Computed values

Q: What does PBEsol ΔSCF on r2SCAN+rVV10 geometries give for a Mo atom (in Cl3Mo; bonded to 3 Cl, and to 4 Cu of the surface) of the adsorbed product of the step MoCl4* → MoCl3* + Cl* (earlier: MoCl5 dissociates at its bond to Cl) on bare Cu(111) (coverage 1.14 per nm²) (remark: not checked against measurements; the product may have lower forms; about the mean of a spin-split line; less sure for a transition metal in a compound)?
A: The Mo 3d5/2 core-level shift vs. Mo bonded to 6 C in gaseous molybdenum hexacarbonyl (adsorbate-free surface work function added) is -1.84 eV.

Task: estimate the RPBE//rev-vdW-DF2 result for the elementary step SiF₂* → SiF* + F* at the Co/Si-terminated (110) surface of CoSi₂.
Answer: transition-state energy relative to the adsorbed reactant 0.74 eV and TS energy vs. gas-phase reactant -0.77 eV

Q: What does HSE06 ΔSCF give for a Ge atom (bonded to 3 Si at 2.41 to 2.44 Å; 2.0 Å from the defect's centre; 7.5 Å into the Si0.75Ge0.25 from the Si0.75Ge0.25/SiO2 interface at the channel's lower face) at a Si vacancy (charge -2; 7.3 Å into the Si0.75Ge0.25 from the Si0.75Ge0.25/SiO2 interface at the channel's upper face) in a stack of HfO2/SiO2 on Si0.75Ge0.25(001) strained to Si (remark: atoms' shifts narrowly missed their lab check; one small model of the interface; the alloy is an ordered stand-in; an unsure alignment; not converged with the cell's size)?
A: The Ge 2p BE shift vs. the same atom without the defect is -1.32 eV.

Q: What does DFT-LDA give for the AbbA BccB-to-AbbA CaaC sliding transition of a parallel GaSe-type GaTe bilayer (sites lettered from the bottom, anions in capitals) (remark: the same calculation in r2SCAN+rVV10 missed its lab check)?
A: The width of a shear domain wall in the Frenkel–Kontorova model is 3.65 nm.

Task: estimate the r2SCAN meta-GGA result for Ag diffusion along the coincidence interface of Cu(111) with Ti(0001) (matched at 4:3 surface cells, rotated by 30°, Ti strained by -0.6% and -0.6%) (remark: this method missed its lab check; an idealized interface; may depend on the cell's width).
Answer: energy change on segregation from the lowest-energy site in bulk Cu (negative if energetically favourable) -0.07 eV

Task: estimate the r2SCAN on r2SCAN+rVV10 geometries result for a C atom (bonded to 2 O and C, and to O of the surface) of intact adsorbed acetic acid on hydroxylated hexagonal La₂O₃(0001) (10.0 OH/nm²) (coverage 0.83 per nm²) (remark: one of several forms of this termination; the surface is metastable, as it has a lower form; at best metastable, as a reacted form is lower; a bond of the surface opens; a little less sure, as it converged slowly).
Answer: q_Bader(C) with the core hole (hole charge included) 0.45 e and extra electrons in the adsorbate's Bader volumes with the core hole relative to the ground state (overestimate of charge transfer) 0.51

Q: What does a mean-field microkinetic model on r2SCAN+rVV10//rev-vdW-DF2 (worse than guessing on published processes) give for thermal ALD of Rh on Rh(100) from Rh(hfac)(CO)2, then O2, then H2 (doses: 10 Pa for 2 s then 100 Pa for 10 s then 100 Pa for 10 s, with 5 s purges, hfac: hexafluoroacetylacetonate) (remark: this model missed its lab check; the model has no sink for the precursor's carbon, so any that stays limits growth; saturation is unsure, as dense layers rebuild the surface; near this end, the cycles swing, perhaps falsely, and their mean is taken)?
A: The ALD window lower temperature limit, 50–400 °C scan is 50 °C.

Q: What does ωB97M-V/SMD//B3LYP-D4 with no outer waters give for the aqueous-phase ligand exchange [Mn(C₃H₂O₄)(H₂O)₄] + C₃H₂O₄²⁻ → [Mn(C₃H₂O₄)₂(H₂O)₂]²⁻ + 2 H₂O (ligand, in any protonation state: malonate) (remark: this method missed its lab check; the method's mean absolute error on like measurements is 9.3 log units)?
A: The lg K for complex formation at 25 °C is 9.2 and the standard free energy of reaction (ΔG°_r, 25 °C) is -52.5 kJ mol⁻¹.

Q: What does DD-PBE0 on HSE06 geometries give for Ti on Si's site next to interstitial H in 4H-SiC [P63mc] (4H polytype, charge 0, spin 1/2, on the quasi-cubic site of Si, about Cs symmetry) (remark: this charge is never the stable one)?
A: The summed spin population Σρ(C) is 0.12 electrons, the summed spin population Σρ(H) is 0.05 electrons, the summed spin population Σρ(Si) is 0.11 electrons and the summed spin population Σρ(Ti) is 0.72 electrons.

Q: What does harmonic transition-state theory on r2SCAN+rVV10//rev-vdW-DF2 give for cyclo[CH(O)CHCHCHCH]* → cyclo[CCHCH(O)CHCH]* + H* on Ir(100) (remark: the same calculation in rev-vdW-DF2 missed its lab check on barriers)?
A: The log10 of the forward rate coefficient in s⁻¹ at 200 °C is 5.6, the log10 of the forward rate coefficient in s⁻¹ at 300 °C is 6.9, the log10 of the forward rate coefficient in s⁻¹ at 400 °C is 7.9 and the log10 of the reverse reaction rate per site in s⁻¹ at unit coverages and 300 °C is 7.5.

Q: What does DD-r2SCAN give for the Hᵢ–Sn_Zn pair in wurtzite zinc oxide [P6₃mc, #186] (net spin 1 μB at charge +2 and 0 μB at charge +1) (remark: one charge is never the lowest (negative U); the pair isn't bound at some charges; such values missed their lab check)?
A: The vertical emission energy for recombination of a conduction band electron with the defect in charge state +2 is 1.07 eV, the vertical excitation energy from the defect level to the CBM, initial charge state +1 is 2.87 eV, the vertical luminescence energy for valence-band hole capture, initial defect charge +1 is 0.48 eV and the optical ionization energy (vertical) for hole detrapping from charge +2 is 2.28 eV.

Task: estimate the ωB97X-D3(BJ) result for gaseous WCl5(NMe3)⁺ (singlet, cation of: pentachloro(trimethylamine)tungsten).
Answer: W Hirshfeld charge 0.62 e, minimum Hirshfeld atomic charge q(Cl) 0.00 e, maximum Hirshfeld atomic charge q_max(Cl) 0.06 e and Hirshfeld partial charge on NMe3 0.33 e

Task: estimate the r2SCAN+rVV10 result for an isolated Pt adatom on Ru(0001) under 1.5% biaxial tensile strain.
Answer: d_min(adatom–Ru) at the saddle point of the lowest-energy hopping path 2.48 Å, elevation above the unadsorbed surface's outermost atom at the activated state of the easiest hop 2.00 Å, net Bader charge at the saddle point of the lowest-energy hopping path -0.41 e and absolute Hirshfeld spin moment of the adatom at the saddle point of the easiest hop 0.00 μB

Task: estimate the PBEsol + non-self-consistent spin-orbit coupling on rescaled r2SCAN geometries result for a free-standing 0.47 nm thick (110) film of HfSi2 [Cmcm] (8 atomic layers, both faces Si-terminated and cut 0.38 Å above the next Si layer).
Answer: N(EF) 0.535 states/(eV atom)

Task: estimate the HSE06 at r2SCAN's lattice result for the Ta_Hf–Si_Hf pair in ordered Hf₀.₅Zr₀.₅O₂ [Pc, #7] (polar orthorhombic phase, Hf and Zr in alternate (001) planes, charge +1, C1 symmetry).
Answer: average distance between the defect Si atom and 4 neighboring O atoms 1.662 Å

Q: What does RPBE ΔSCF on r2SCAN+rVV10 geometries give for a C atom (bonded to 3 H and N) of intact adsorbed MeNH2 on clean (110) surface of molybdenum (coverage 0.89 per nm²) (remark: not checked against measurements)?
A: The core-level C 1s binding-energy shift (relative to C bonded to 3 H and N in gaseous MeNH2, after adding the adsorbate-free surface's work function) is -1.18 eV.

Q: What does r2SCAN + T-matrix and Boltzmann transport give for V on Al's site in alpha-Al2O3 [R-3c] (neutral, 2 unpaired electrons, 1e20 defects/cm³, averaged over directions) (remark: this method missed its lab check; leaves out scattering by the defect's spin or reorientation)?
A: The phonon thermal conductivity at room temperature with mean free paths limited to 20 nm by boundary scattering is 12.3 W/mK, the phonon thermal conductivity at room temperature with mean free paths limited to 100 nm by boundary scattering is 20.5 W/mK and the phonon thermal conductivity at room temperature with mean free paths limited to 1000 nm by boundary scattering is 30.3 W/mK.

Task: estimate the r2SCAN with HSE06 band edges result for Li_Bi in Aurivillius-phase strontium bismuth tantalate [Cmc2₁, #36] (remark: a charge may not be stable; the host's gap is unsure; the carriers probably lie mostly on the host's atoms).
Answer: (2+/3+) triple donor level above the valence band 0.95 eV, (2+/3+) triple donor level below the conduction band 2.81 eV, (2-/2+) transition level above the valence band 1.14 eV and (2-/2+) transition level below the conduction band 2.63 eV

Task: estimate the optB88-vdW on rev-vdW-DF2 geometries result for an ordered monolayer of the sulfonic acid C10H5F17O3S (R-SO3H → RSO3* + H*, R = 1H,1H,2H,2H-perfluorodecyl, H* on a surface anion) on bare AlN(10-10) (2.59 molecules per nm², 2 per cell) (remark: not checked against measurements).
Answer: monolayer formation energy per molecule from the uncoated substrate and the vapor (negative values favorable) -6.17 eV

Q: What does r2SCAN meta-GGA give for an O atom (bonded to 3 Ga; 2.98 Å from the defect) at an O vacancy (charge 0; the missing O was bonded to 1 In and 2 Ga; nearest metals Ga at 1.7 Å, Ga at 1.8 Å, In at 2.6 Å, In at 3.2 Å and Zn at 3.5 Å) in amorphous phase of In-Ga-Zn-O with 2:3:1 cation stoichiometry (remark: such values missed their lab check; a learned potential made the glass)?
A: The nuclear quadrupole coupling constant C_Q of ¹⁷O is 4.46 MHz and the quadrupolar asymmetry is 0.65.

Task: estimate the r2SCAN meta-GGA result for a vacancy of Ga next to a vacancy of Sb in zinc-blende GaSb [F-43m] (charge -2, atom: Ga with 4 Sb at 2.64 to 2.68 Å, 4.2 Å from the defect).
Answer: ground-state q_Bader(Ga) 0.28 e and Δq_Bader(Ga) relative to the pristine bulk -0.03 e

Task: estimate the DFT (PBEsol) result for Ga on Ge's site next to interstitial Li in diamond-cubic Ge [Fd-3m] (at the measured lattice, charge 0, C3v symmetry, local vibrational mode: the highest of 2, mainly a stretch of Ga-Li).
Answer: harmonic vibrational frequency (64-site supercell, single k-point) 376 cm-1

Q: What does RPBE//r2SCAN+rVV10 give for the ligand transfer F* + AlH(CH3)2 → H* + AlF(CH3)2, which hands H to a top La atom (originally bonded to 9 F) on LaF₃ surface with (0001) orientation (1.33 nm² cell) (remark: not checked against measurements; other bonds change too)?
A: The ΔEr from isolated reactants to desorbed products is 0.42 eV, the reaction energy to the adsorbed products, referenced to the separated reactants, excluding desorption is -0.31 eV and the energy change on desorption of the gaseous product is 0.72 eV.

Q: What does r2SCAN+rVV10 give for a surface O atom (bonded to 3 Hf, and to Si of the adsorbate; 1.3 Å below the adsorbate-free surface's top heavy atom) beside the adsorbed product of the step O-Si(OEt)3* + H2O → O-Si(OH)(OEt)2* + EtOH (earlier: Si(OEt)4 binds at O-H and loses OEt as EtOH) on monoclinic HfO₂(-111) hydroxylated to 2.3 bridged and 2.3 terminal OH groups/nm² (coverage 0.76 per nm²) (remark: the product may have lower forms)?
A: The minimum O–Hf bond length is 2.21 Å, the longest O-Hf bond distance is 2.24 Å and the O(surface)-Si(adsorbate) bond distance is 1.84 Å.

Task: estimate the r2SCAN+rVV10//rev-vdW-DF2 result for H₂/Al-terminated Al₃Ti(110) with an Cl precoverage of 11.4 nm⁻² (1.4 nm² cell) (remark: the layer has a lower arrangement that the search missed; may include a further rebuilding of the surface; a rough estimate, and no saddle).
Answer: energy cost of forcing the molecule through the layer, with respect to the gas 1.18 eV

Q: What does HSE06 hybrid DFT give for (W_Ga + H) near the a-SiO₂/a-InGaZnO₄ interface (model 2) (1.8 Å into the amorphous InGaZnO4 from interface 1) (remark: one site in one model; includes a wider rearrangement of the stack; an unsure charge correction; the passivant doesn't stay bonded at the defect; not checked against measurements)?
A: The binding energy (positive if bound) relative to interstitial H 5.0 Å into the amorphous InGaZnO₄, Fermi level at the VBM of amorphous InGaZnO₄ is -0.12 eV, the E_bind (> 0 if bound) relative to interstitial H 5.0 Å into amorphous InGaZnO₄, EF at mid-gap (a-InGaZnO₄) is -0.12 eV and the H binding energy relative to interstitial H 5.0 Å into a-InGaZnO₄, positive if bound, EF at the CBM of a-InGaZnO₄ is -0.12 eV.

Q: What does HISS give for the Vac_O–Mg_Si pair in α-quartz silica (net spin 0 μB at charge 0 and 1 μB at charge -1, in a metastable form at charge -1) (remark: one vibration describes it poorly; from an extrapolated curve; such barriers missed their lab check, and real ones can be far lower)?
A: The classical barrier for electron capture at charge state 0 (configuration-coordinate diagram) is 0.25 eV and the Marcus barrier for electron capture in charge state 0 is 0.06 eV.

Task: estimate the r2SCAN meta-GGA result for an O atom (bonded to 4 In; 2.63 Å from the defect) at an O vacancy holding two H (charge +2; as one H on metal and a hydroxyl; the missing O was bonded to 2 In and 1 Ga; nearest metals Ga at 1.7 Å, In at 2.3 Å, In at 2.9 Å, In at 3.3 Å and Zn at 3.4 Å) in amorphous phase of In-Ga-Zn-O with 3:1:1 cation stoichiometry (remark: such values missed their lab check; a learned potential made the glass; includes a lasting rearrangement of the glass; the sign means little, as η is near 1).
Answer: nuclear quadrupole coupling constant C_Q of ¹⁷O 1.99 MHz and quadrupolar asymmetry 0.97

Task: estimate the r2SCAN+rVV10 result for initially bare α-MoO3(010), after replacing 1.5 O per nm² by S (1.29 nm² cell) (remark: the slab may be too thin).
Answer: Bader charge state (average net charge) of newly added S attached to 1 Mo -0.37 e and d(S-Mo), mean for added S bonded to 1 Mo 2.104 Å

Task: estimate the HSE06 on r2SCAN geometries result for an In atom (neighbours O at 2.16, 2.20, 2.23, 2.27 and 2.29 Å; H at 1.84 Å; nearest metal Ga at 3.13 Å; 1.84 Å from the defect) at interstitial H (charge -1; as H on metal; nearest metals In at 1.8 Å, In at 1.9 Å, Ga at 2.9 Å, Ga at 3.0 Å and Ga at 3.1 Å) in amorphous phase of In-Ga-Zn-O with 3:2:1 cation stoichiometry (remark: such values missed their lab check, which had only other elements; a learned potential made the glass; usually not the lowest form at this charge; includes a lasting rearrangement of the glass).
Answer: ¹¹⁵In NQCC (C_Q) -207 MHz and quadrupolar asymmetry 0.40

Q: What does LAK on r2SCAN geometries give for a Zn atom (bonded to 4 O; 3.73 Å from the defect) at interstitial H (charge -1; as H on metal; nearest metals Zn at 1.6 Å, Zn at 1.6 Å, In at 2.9 Å, In at 2.9 Å and In at 3.2 Å) in amorphous indium-zinc oxide (1:1 In:Zn) (remark: such values missed their lab check; a learned potential made the glass; usually not the lowest form at this charge; includes a lasting rearrangement of the glass)?
A: The nuclear quadrupole coupling constant C_Q of ⁶⁷Zn is 11.3 MHz.

Task: estimate the r2SCAN ΔSCF on r2SCAN+rVV10 geometries result for a surface N atom (bonded to H and 3 Si; donating an H bond to O; 1.3 Å below the adsorbate-free surface's top heavy atom) beside reacted acetic acid (split into C2H3O2 (on Si) and H (on N)) on a-Si₃N₄ carrying 4.3 F and 4.3 NH per square nanometre (coverage 0.86 per nm²) (remark: its lab check passed, but had no case like this; one small patch, and a learned potential made the glass; the surface is metastable, as it has a lower form; other products may be lower).
Answer: binding energy Eb of the nitrogen 1s level with respect to the vacuum level of the surface without adsorbates (calibrated to one measured line) 404.42 eV, N 1s binding energy shift relative to the substrate peak 1.61 eV, ΔBE_initial(N 1s) vs. substrate peak 1.52 eV and N 1s XPS shift due to final-state effects, measured from the substrate's own peak 0.09 eV